Formula  Space group  Method  Density [g/cm³]  avg. NN distance rNN [Å]  a-axis lattice constant [Å]  Lattice constant b [Å]  Lattice parameter c [Å]  β (conventional cell) [degrees]
Li2CrI4  C2/m  HSE  4.414  2.815  8.634  11.66  4.292  93.26